DFT results

Task: estimate the r²SCAN+rVV10 result for O₂ adsorbate on a bare α-Al₂O₃(11̄02) slab (coverage 0.82 × 10¹⁴ cm⁻², molecular state).
Answer: E_def(surface) 0.02 eV, adsorbate strain energy (distortion/interaction analysis) 0.00 eV, adsorbate-slab interaction energy, excluding deformation energies -0.33 eV, nonlocal correlation contribution to the adsorption energy (dispersion) -0.13 eV, ΔZPE of adsorption 0.03 eV and highest harmonic ν̃ of the adsorbate 1605 cm-1

Q: What does r²SCAN+rVV10 give for Ru(EtCp)2 adsorbed on GaN(0001), with NH2 on three in four of the top Ga atoms and NH3 on the rest (coverage 0.95 × 10¹⁴ cm⁻², molecular state) (remark: the slab has an unscreened polarization field)?
A: The E_def(surface) is 0.00 eV, the adsorbate strain energy (distortion/interaction analysis) is 0.01 eV, the adsorbate-slab interaction energy, excluding deformation energies is -0.74 eV and the nonlocal correlation contribution to the adsorption energy (dispersion) is -0.57 eV.

Task: estimate the r²SCAN+rVV10 result for Mo(C₆H₆)₂ on clean Ta-terminated θ-TaN(0001) (coverage 1.12 × 10¹⁴ cm⁻², molecular state) (remark: partly dissociated, with a bond stretched by over 18%; the surface is metastable, as it has a lower form).
Answer: E_def(surface) 0.31 eV, adsorbate strain energy (distortion/interaction analysis) 10.23 eV, adsorbate-slab interaction energy, excluding deformation energies -16.22 eV and nonlocal correlation contribution to the adsorption energy (dispersion) -1.39 eV

Task: estimate the r²SCAN+rVV10 result for H2 adsorbed on Si(111), with one CH3 on each top Si atom (coverage 0.87 per nm², intact).
Answer: E_def(surface) 0.00 eV, adsorbate strain energy (distortion/interaction analysis) 0.00 eV, adsorbate-slab interaction energy, excluding deformation energies -0.03 eV, nonlocal correlation contribution to the adsorption energy (dispersion) -0.02 eV, ΔZPE of adsorption 0.02 eV and highest harmonic ν̃ of the adsorbate 4417 cm-1

Q: What does r²SCAN+rVV10 give for atomic S adsorbed on bare monoclinic HfO2(-111) (coverage 0.76 per nm²)?
A: The E_def(surface) is 0.71 eV, the adsorbate-slab interaction energy, excluding deformation energies is -3.39 eV, the nonlocal correlation contribution to the adsorption energy (dispersion) is -0.19 eV, the ΔZPE of adsorption is 0.05 eV and the highest harmonic ν̃ of the adsorbate is 754 cm-1.

Q: What does r²SCAN+rVV10 give for Sn(NMe2)4 adsorbed on hydroxylated wurtzite ZnO(10-10), with 3.0 terminal OH, 3.0 bridging OH and 3.0 H2O per nm² (coverage 0.75 per nm², intact) (remark: at best metastable, as a reacted form is lower in r2SCAN+rVV10)?
A: The E_def(surface) is 0.22 eV, the adsorbate strain energy (distortion/interaction analysis) is 0.40 eV, the adsorbate-slab interaction energy, excluding deformation energies is -1.84 eV and the nonlocal correlation contribution to the adsorption energy (dispersion) is -0.78 eV.

Task: estimate the r²SCAN+rVV10 result for SiH₂Cl₂ adsorbate on non-crystalline Ta₂O₅ with an areal density of 4.7 OH groups per nm² (coverage 0.79 × 10¹⁴ cm⁻², molecular state) (remark: one small patch, and a learned potential made the glass; the surface is metastable, as it has a lower form; at best metastable, as a reacted form is lower in r2SCAN+rVV10).
Answer: E_def(surface) 0.80 eV, adsorbate strain energy (distortion/interaction analysis) 1.47 eV, adsorbate-slab interaction energy, excluding deformation energies -3.22 eV, nonlocal correlation contribution to the adsorption energy (dispersion) -0.32 eV, ΔZPE of adsorption 0.05 eV and highest harmonic ν̃ of the adsorbate 2288 cm-1

Q: What does r²SCAN+rVV10 give for acetylacetone (enol) adsorbed on hydroxylated monoclinic ZrO2(-111), with 2.3 terminal OH, 2.3 bridging OH and 2.3 H2O per nm² (coverage 0.75 × 10¹⁴ cm⁻², molecular state) (remark: at best metastable, as a reacted form is lower in r2SCAN+rVV10)?
A: The E_def(surface) is 0.24 eV, the adsorbate strain energy (distortion/interaction analysis) is 0.13 eV, the adsorbate-slab interaction energy, excluding deformation energies is -1.62 eV and the nonlocal correlation contribution to the adsorption energy (dispersion) is -0.43 eV.

Q: What does r²SCAN+rVV10 give for adsorbed O₂ on bare Ag(111) (coverage 0.87 × 10¹⁴ cm⁻², molecular state)?
A: The E_def(surface) is 0.03 eV, the adsorbate strain energy (distortion/interaction analysis) is 0.20 eV, the adsorbate-slab interaction energy, excluding deformation energies is -0.48 eV, the nonlocal correlation contribution to the adsorption energy (dispersion) is -0.15 eV, the ΔZPE of adsorption is 0.01 eV and the highest harmonic ν̃ of the adsorbate is 1132 cm-1.

Q: What does r²SCAN+rVV10 give for TaCl₅/hydroxylated bixbyite In₂O₃(111), bridging OH density 3.4 nm⁻² (coverage 0.56 × 10¹⁴ cm⁻², molecular state) (remark: a bond of the surface opens)?
A: The E_def(surface) is 3.75 eV, the adsorbate strain energy (distortion/interaction analysis) is 2.50 eV, the adsorbate-slab interaction energy, excluding deformation energies is -9.49 eV, the nonlocal correlation contribution to the adsorption energy (dispersion) is -0.53 eV, the ΔZPE of adsorption is 0.01 eV and the highest harmonic ν̃ of the adsorbate is 381 cm-1.

Q: What does r²SCAN+rVV10 give for hexafluorobutadiene adsorbed on bare hexagonal La2O3(0001) (coverage 0.83 × 10¹⁴ cm⁻², molecular state) (remark: at best metastable, as a reacted form is lower in r2SCAN+rVV10)?
A: The E_def(surface) is 2.12 eV, the adsorbate strain energy (distortion/interaction analysis) is 4.72 eV, the adsorbate-slab interaction energy, excluding deformation energies is -8.82 eV and the nonlocal correlation contribution to the adsorption energy (dispersion) is -0.45 eV.

Task: estimate the r²SCAN+rVV10 result for Zr(NMe2)4 adsorbed on β-Si3N4(0001) with 6.0 OH and 6.0 NH per nm² (coverage 0.67 × 10¹⁴ cm⁻², molecular state) (remark: the surface is metastable, as it has a lower form; at best metastable, as a reacted form is lower in r2SCAN+rVV10).
Answer: E_def(surface) 0.53 eV, adsorbate strain energy (distortion/interaction analysis) 0.19 eV, adsorbate-slab interaction energy, excluding deformation energies -1.80 eV and nonlocal correlation contribution to the adsorption energy (dispersion) -0.65 eV